{"compound": "Au5LuY2", "space_group": "Amm2", "method": "optB88-vdW", "remark": "doubtful: the cell and its end members may not have kept one structure", "ΔH_mix relative to Y3Au5 (P-62m) and Lu3Au5 (P-62m) [meV atom⁻¹]": -2.585}